The (10$\bar{1}$4) facet of TlBO$_{3}$ in R$\bar{3}$c was studied in HSE06, as a correction to r²SCAN+rVV10, where its HSE06 ionization potential of the most stable surface equals 7.92 eV and its electron affinity χ calculated with HSE06 equals 5.60 eV.

Within r2SCAN, BaWS$_{4}$ in I4$_{1}$/acd is found to have a bulk modulus K of 20 GPa.

Within r2SCAN, the (104) facet of V$_{4}$Mo$_{3}$Tc in I4/mmm is found to have a work function φ of 4.03 eV.

Sn$_{3}$Te in P4/mmm was studied in r²SCAN+rVV10 (remark: 59% if the elements aren't told apart), where its Wulff area ratio A$_{hkl}$/A$_{total}$ for the dominant form equals 41 %.

TlInCl2 in P213 was studied in r2SCAN, where its cell volume per atom equals 28.7 Å^3/atom.

Within r2SCAN, Pd15Se2 in Cmmm is found to have a formation energy from the elements of -0.08 eV atom⁻¹.

Within r²SCAN+rVV10, Ca$_{3}$In$_{2}$S$_{4}$ in P$\bar{3}$m1 is found to have a shear modulus G of 32 GPa and a Young's modulus of 78 GPa.

Sc$_{3}$Ti$_{3}$C$_{5}$ in Cm was studied in r2SCAN, where its bulk modulus K equals 157 GPa.

PbBe$_{3}$ScAlO$_{7}$ in Cmc2$_{1}$ was studied in r2SCAN, where its formation energy from the elements equals -2.91 eV atom⁻¹.

SrBeSi$_{2}$S$_{6}$ in I4/mcm was studied in r²SCAN+rVV10, where its net magnetization equals 0.00 Bohr magnetons per atom.

Sc$_{14}$ThN$_{15}$ in I4/m was studied in r2SCAN, where its cell volume per atom equals 11.9 Å^3/atom.

Within RPBE, the (0001) facet of PtZr$_{4}$C$_{2}$Cl$_{3}$ in R$\bar{3}$m (slab: large) is found to have a H adsorption energy (RPBE) of 0.45 eV, an OH adsorption energy (RPBE) of 0.73 eV and a DFT-RPBE adsorption energy of atomic hydrogen minus that of OH of -0.28 eV.

Within HSE06, CuZnRhO$_{3}$ in R3m is found to have a calculated smallest valence-to-conduction band separation at the same k-point of 3.33 eV, a calculated band gap in the presence of spin-orbit coupling of 2.72 eV, a density of 6.57 g cm⁻³ and an energy above the convex hull of competing phases of 14 meV/atom.

The (100) facet of Cu$_{3}$WO$_{6}$ in Pa$\bar{3}$ was studied in r2SCAN, where its γ$_{surf}$ equals 0.60 J/m2.

Na$_{2}$Tb$_{3}$Mg$_{2}$B$_{4}$ in P$\bar{3}$m1 was studied in r²SCAN+rVV10 (remark: with most of the surface rearranged), where its surface energy weighted by Wulff facet area fractions equals 0.74 J/m2, its Wulff area ratio A$_{hkl}$/A$_{total}$ for the dominant form equals 48 %, its flatness of the equilibrium crystal shape equals 2.17, its elongation of the equilibrium crystal shape equals 1, its sphericity (Wulff construction) equals 0.84 and its formation energy of a 5 nm nanoparticle equals -0.196 eV atom⁻¹.

Within SCAN, Cu$_{4}$Al$_{4}$TeS$_{7}$ in Pm is found to have a calculated smallest valence-to-conduction band separation at the same k-point of 0.72 eV.